Calculations on a copper-for-gold substitution in hexagonal PtAu in P-6m2 (1/18 substitution) with r2SCAN yield a density of states within about 0.4 eV of the Fermi level of 0.511 states/eV per atom.

Calculations on an arsenic-for-germanium substitution (next to 2 Ge, 1 Ir and 5 Pt) in monoclinic IrPt3Ge2Si2 in Pm (25% As doping) with LDA yield a density of states within about 0.4 eV of the Fermi level of 0.306 states/eV per atom.

With LDA, we obtain for cubic Cu3PtAl12 in Im-3m a density of states within about 0.4 eV of the Fermi level of 0.340 states/eV per atom.

With PBE+D3(BJ), we obtain for orthorhombic BaZrTe6 in Amm2 a density of states within about 0.4 eV of the Fermi level of 0.386 states/eV per atom.

With rVV10, we obtain for orthorhombic SnGeTe2 in Pmn21 a density of states within about 0.4 eV of the Fermi level of 0.084 states/eV per atom.

With r2SCAN, we obtain for monoclinic PdNi in C2/m a density of states within about 0.4 eV of the Fermi level of 1.064 states/eV per atom, a spin polarisation near the Fermi level of -72.60 % and a largest spin moment on one atom of 0.953 μB.

With PBEsol, we obtain for a bromine-for-chlorine substitution in cubic Rb2SbCl6 in Fm-3m (1/24 substitution) (remark: doubtful) a density of states within about 0.4 eV of the Fermi level of 0.243 states/eV per atom.

With TPSS, we obtain for As substituting for P (site 3 of 3) in Sr2Cu6P5 in I4/mmm (20% As) a density of states within about 0.4 eV of the Fermi level of 0.240 states/eV per atom.

Calculations on B substituting for C in CrMoCN in P-6m2 (1 in 8) with PBEsol yield a density of states within about 0.4 eV of the Fermi level of 0.392 states/eV per atom.

Calculations on a germanium-for-aluminum substitution (4-fold site) in rhombohedral RuCoAl4 in R-3m (6.25% Ge doping) with PBE yield a density of states within about 0.4 eV of the Fermi level of 0.532 states/eV per atom.

Calculations on a neutral Y vacancy in YB4 in P4/mbm (40-atom cell) with PBE yield a density of states within about 0.4 eV of the Fermi level of 0.142 states/eV per atom.

With PBE, we obtain for a sulfur-for-carbon substitution (site 1 of 3) in monoclinic Ti6C5N in C2/m (1/15 substitution) a density of states within about 0.4 eV of the Fermi level of 0.235 states/eV per atom.

With LDA, we obtain for a bismuth-for-germanium substitution in triclinic Si6C5Ge in P1 (1/4 substitution) a density of states within about 0.4 eV of the Fermi level of 0.078 states/eV per atom.

Calculations on a fluorine-for-carbon substitution (next to 3 Mo and 3 Ti) in trigonal TiMo3CN3 in P3m1 (25% F doping) with r2SCAN yield a density of states within about 0.4 eV of the Fermi level of 0.452 states/eV per atom.

Calculations on monoclinic Si6Ge3CSn2 in Cm with PBE (remark: doubtful) yield a density of states within about 0.4 eV of the Fermi level of 0.131 states/eV per atom.

Calculations on a neutral aluminum vacancy in monoclinic GaAl in C2/m (36-atom host supercell) with r2SCAN yield a density of states within about 0.4 eV of the Fermi level of 0.369 states/eV per atom.

Calculations on a zirconium-for-tantalum substitution in orthorhombic TaTi3Si4 in Pmmm (1/4 substitution) with r2SCAN yield a density of states within about 0.4 eV of the Fermi level of 0.545 states/eV per atom.

Calculations on an arsenic-for-germanium substitution in cubic Si4Ge3C in P-43m (1/12 substitution) with PBE (remark: doubtful) yield a density of states within about 0.4 eV of the Fermi level of 0.132 states/eV per atom.

With LAK, we obtain for a neutral N interstitial in BaSn3 in P63/mmc (24-atom cell) a density of states within about 0.4 eV of the Fermi level of 0.366 states/eV per atom.

With r2SCAN, we obtain for beta-La a density of states within about 0.4 eV of the Fermi level of 1.644 states/eV per atom.

Calculations on orthorhombic SnSi3Ge4 in Fmm2 with AM05 yield a density of states within about 0.4 eV of the Fermi level of 0.033 states/eV per atom and an energy of mixing from SnGe and SiGe in the Pmma structure of 21.25 meV/atom.

With revPBE, we obtain for orthorhombic LiCu2F5 in Cmcm a density of states within about 0.4 eV of the Fermi level of 0.346 states/eV per atom, a spin polarisation near the Fermi level of -80.99 % and a largest spin moment on one atom of 0.710 μB.

Calculations on rhombohedral ZnGeAs2 in R3m with PBEsol yield a density of states within about 0.4 eV of the Fermi level of 0.178 states/eV per atom.

With PBE, we obtain for Pb substituting for Zr (site 2 of 2) in HfZr2TiN4 in P2/m (1 in 8) a density of states within about 0.4 eV of the Fermi level of 0.348 states/eV per atom.